Computed values

Task: estimate the HSE06 defect energies in mass action result for Nb-doped WS2 (10^19.2 cm⁻³) grown at 700 °C with an anion share of 0.
Answer: log10 of the holes per cm³ 18.04 and supersaturation -0.190 eV

Task: estimate the PBEsol result for Si: silicon with 1 C added and 3 Si removed, in charge state −2, structure 451ec9.
Answer: energy from the start -0.38 eV